Ti4CuBi2 in C2/c, neutral missing Bi atom (v_Bi), 28-atom cell, from the pure elements by PBEsol → formation energy E_f 3.13 eV
SrCo2Ga3 in Cmcm by r2SCAN → lattice parameter along the a axis 10.12 Å, unit-cell parameter b 7.612 Å, cell parameter along the c axis 5.229 Å
ordered Sr2Ta1.5Nb0.5O7 in Amm2 by PBEsol (remark: doubtful: the cell and its end members may not have kept one structure) → energy of mixing ΔE_mix (reference states: Sr2Ta2O7 and Sr2Nb2O7, both in space group Cmcm) -0.776 meV/atom
In2S3 in Pbam, Se substituting for S (site 2 of 3), 1 in 24 by r2SCAN+D3(BJ)-ATM (remark: doubtful: it includes the strain energy of another functional's geometry) → substitutional energy 0.21 eV
ScPdZn4 in F-43m, neutral Pd-on-Sc antisite defect (Pd_Sc), 24-atom cell by PBEsol (remark: doubtful) → density of electronic states g(E) within roughly 0.4 eV on either side of the Fermi level 0.436 states/eV per atom
HgPF6Br in P1, sheet, 2 layers by r2SCAN+D3(BJ) (remark: doubtful) → E_vac − E_VBM 10.21 eV
IrNi5 in P-62m, (10-10) surface plane, 11.3 Å film by PBEsol → avg. NN distance r_NN 2.432 Å, film thickness t from the outermost nuclear positions 9.795 Å, shortest interatomic distance d_min 2.398 Å
Li2YO6I in R-3, (11-20) surface, 5.1 Å film by r2SCAN → EA 4.67 eV
ordered Cd0.75Zn0.25Te in I-42m by r2SCAN → lattice parameter along the a axis 6.451 Å, cell parameter along the c axis 12.86 Å
Ti3AuC in Cmcm, Si-for-C substitution (Si_C), 1 in 6 by PBEsol → substitutional energy 2.69 eV
MgZnCd4S2Se4 in Cm by PBEsol → conduction-band effective mass 0.10 m_e
Ta3O7F in Cmmm, (010) surface plane, 16.0 Å film by r2SCAN → γ_surf 1.33 J/m2
Ca2Au3Bi in P6/mmm by mBEEF (remark: doubtful) → density of electronic states g(E) within roughly 0.4 eV on either side of the Fermi level 0.346 states/eV per atom
Rb2OsF6 in P-3m1, neutral Rb vacancy, 27-atom cell by r2SCAN+rVV10 → density of electronic states g(E) within roughly 0.4 eV on either side of the Fermi level 0.196 states/eV per atom, spin polarization near the Fermi level -99.96 %, total spin moment m_s of the cell 7 μ_B
Ba2Ir2BGe2 in C2/m, (010) surface plane, 10.7 Å film by HSE06 (remark: doubtful: it includes the strain energy of another functional's geometry) → γ_surf 1.13 J/m2
Hf4AlC2Se in P-6m2, Te-for-Se substitution (Te_Se), 1 in 4 by r2SCAN → substitutional energy 1.99 eV
SrFeGa4 in Pmma, Ge substituting for Ga (4-fold site), 1 in 16 by HSE06 (remark: doubtful: it includes the strain energy of another functional's geometry) → substitutional energy 0.20 eV
ZrPdIn2 in Cmcm, (001) surface plane, 13.9 Å film by HSE06 (remark: doubtful: it includes the strain energy of another functional's geometry) → γ_surf 1.51 J/m2
Sr2PdIn2Sn4 in I4/mmm by r2SCAN → lattice parameter along the a axis 7.075 Å, cell parameter along the c axis 9.831 Å
Cu4Ni in I4/m by rev-vdW-DF2 → computed E_g 0.00 eV [measured: Cu0.8Ni0.2 (alloy): band gap 0 eV (metallic, no gap)]
Hf3C2O in C2/m, (100) surface, 14.6 Å film by v2-sregTM → E_vac − E_F 3.12 eV
Sn2Si5C6Ge in R3m, N substituting for C (site 4 of 6), 1 in 18 by r2SCAN → substitutional energy 0.45 eV
Mg4PtSn in R-3m, In-for-Mg substitution (In_Mg) (10-fold site), 3.57% In by PBEsol (remark: doubtful: the k-mesh, or the interpolation on it, may be too coarse) → density of electronic states g(E) within roughly 0.4 eV on either side of the Fermi level 0.378 states/eV per atom
In6GaAs5Sb2 in Cm, neutral missing As atom (v_As) (site 2 of 5), 42-atom cell by PBEsol → average displacement of first-nearest-neighbor atoms away from the defect site -0.395 Å, displacement d_max of the most displaced host atom 0.712 Å
wolframite-type InVO4 in P2/c, (001) surface plane, 7.4 Å film by N12 → E_vac − E_VBM 6.37 eV
Cu2Cr3SbS8 in R-3m, Ag substituting for Cu, 1 in 4 by PBEsol → lattice parameter along the a axis 6.941 Å, cell parameter along the c axis 17.76 Å, mean dopant–neighbour distance over the 4 closest atoms 2.413 Å, per-atom volume change ΔV/V_0 2.130 %
CsBr3 in R-3m, S substituting for Br (2-fold site), 1 in 24 by OFR2 → total spin moment m_s of the cell 1 μ_B, maximum local spin moment 0.428 μ_B
ZrSn2S6 in P-31m, sheet, 3 layers by HISS+SOC → conduction-band effective mass 0.39 m_e
Co3Pt in I4/mmm, (100) surface, 3.6 Å film by MACE-MPA-0 (machine-learned potential) → γ_surf 2.28 J/m2
LaCoAl in P21/c, (100) surface plane, 9.4 Å film by SCAN+rVV10 → E_vac − E_F 2.75 eV
CaMn2Bi2 in P-3m1, neutral Mn-on-Bi antisite defect (Mn_Bi), 30-atom cell, from the pure elements by rMS-RPBEl (remark: doubtful: it includes the strain energy of another functional's geometry) → formation energy E_f 3.09 eV
ordered CuBS1.5Se0.5 in C2, Pd-for-Cu substitution (Pd_Cu), 1 in 8 by r2SCAN → substitutional energy 0.93 eV